Compound; System; Theory; Remark; Maximum harmonic vibrational wavenumber of H [cm-1]; Bader charge of H [e]
hydrogen interstitial (H_i) in a-In-Sn-Zn-O with In:Sn:Zn = 4:1:1; q = -1, H–Sn = 1.82 Å, H–In = 1.99 Å, nearest O at 2.44 Å from H; DFT-r2SCAN; "a learned potential made the glass; this method's wavenumbers just missed their lab check"; 1633; -0.44
O vacancy holding one H in amorphous In-La oxide (In:La = 5:1); charge state +1, H–In bonds 1.93 and 1.97 Å, H–La bond 2.80 Å, shortest H–O distance 2.82 Å; DFT-r2SCAN; "a learned potential made the glass; this method's wavenumbers just missed their lab check"; 1383; -0.50
hydrogen interstitial (H_i) in a-In-Sn-Zn-O with In:Sn:Zn = 3:1:2; q = -1, H–Zn = 1.67 and 1.74 Å, nearest O at 2.71 Å from H; DFT-r2SCAN; "a learned potential made the glass; this method's wavenumbers just missed their lab check"; 1389; -0.42
an O vacancy holding one H in amorphous In-Ta oxide (In:Ta = 5:1); charge +1, with H bonded to In at 1.75 Å, In at 2.44 Å, and 2.75 Å from the nearest O; DFT-r2SCAN; "a learned potential made the glass; this method's wavenumbers just missed their lab check"; 1639; -0.39
amorphous indium tin oxide (In:Sn = 5:1 in atomic ratio) with interstitial hydrogen; q = -1, H–In = 1.81 and 2.21 Å, nearest O at 2.69 Å from H; DFT-r2SCAN; "a learned potential made the glass; this method's wavenumbers just missed their lab check"; 1498; -0.45
amorphous indium antimony oxide (In:Sb = 5:1 in atomic ratio) with interstitial hydrogen; q = -1, H–In = 1.79 and 2.33 Å, nearest O at 2.40 Å from H; DFT-r2SCAN; "a learned potential made the glass; this method's wavenumbers just missed their lab check"; 1548; -0.40
hydrogen interstitial (H_i) in a-In-Ga-Sn-O with In:Ga:Sn = 4:1:1; q = -1, H–In = 1.85 and 1.99 Å, nearest O at 2.58 Å from H; DFT-r2SCAN; "a learned potential made the glass; this method's wavenumbers just missed their lab check"; 1574; -0.47
hydrogen interstitial (H_i) in a-In-W-Zn-O with In:W:Zn = 3:1:2; q = -1, H–Zn = 1.70 Å, H–In = 1.77 Å, nearest O at 2.63 Å from H; DFT-r2SCAN; "a learned potential made the glass; this method's wavenumbers just missed their lab check"; 1794; -0.38
O vacancy holding one H in amorphous In-Y oxide (In:Y = 5:1); q = +1, H–In = 1.88 and 2.24 Å, nearest O at 2.71 Å from H; DFT-r2SCAN; "a learned potential made the glass; this method's wavenumbers just missed their lab check"; 1317; -0.48
O vacancy holding one H in amorphous In-Si oxide (In:Si = 5:1); q = -1, H–In = 1.97 and 2.01 Å, nearest O at 2.54 Å from H; DFT-r2SCAN; "a learned potential made the glass; this method's wavenumbers just missed their lab check"; 1132; -0.50
amorphous indium germanium oxide (In:Ge = 5:1 in atomic ratio) with interstitial hydrogen; q = -1, H–Ge = 1.51 Å, nearest O at 2.22 Å from H; DFT-r2SCAN; "a learned potential made the glass; this method's wavenumbers just missed their lab check"; 2157; -0.30
hydrogen interstitial (H_i) in a-In-Ga-Mg-O with In:Ga:Mg = 1:1:1; q = -1, d(H–In) = 1.86, 2.17, 2.18 Å, shortest d(H–O) = 2.44 Å; DFT-r2SCAN; "a learned potential made the glass; this method's wavenumbers just missed their lab check"; 1349; -0.45
interstitial H in amorphous In-Sn oxide (In:Sn = 1:1); charge -1, with H bonded to In at 1.77 Å, In at 2.10 Å, and 2.50 Å from the nearest O; DFT-r2SCAN; "a learned potential made the glass; this method's wavenumbers just missed their lab check"; 1551; -0.39